Within MACE-MPA-0 (machine-learned potential), WMo7 (P2/m) is found to have a Voigt–Reuss–Hill shear modulus of 116.2 GPa and a VRH Young's modulus of 310.8 GPa.

Within rev-vdW-DF2, wurtzite cadmium monoxide is found to have a Voigt–Reuss–Hill shear modulus of 15.59 GPa, a VRH Young's modulus of 44.41 GPa, a C11 of 127.7 GPa, a C12 of 96.62 GPa, a C13 of 85.20 GPa and a C33 of 101.8 GPa.

Within PBE, cubic cesium strontium bromide (Pm-3m) is found to have a Voigt–Reuss–Hill shear modulus of 8.10 GPa, a VRH Young's modulus of 20.92 GPa, a C11 of 38.85 GPa, a C12 of 5.70 GPa and a C44 of 4.79 GPa.

In3GaNAs3 (Pmm2) was studied in PBEsol, where its Voigt–Reuss–Hill shear modulus equals 28.47 GPa, its VRH Young's modulus equals 75.25 GPa, its isotropic Poisson ratio (VRH) equals 0.321, its theoretical Vickers hardness (H_v, empirical model) equals 4.300 GPa, its longitudinal wave velocity of the polycrystalline aggregate equals 4.290 km/s and its speed of sound (shear waves, polycrystal) equals 2.201 km/s.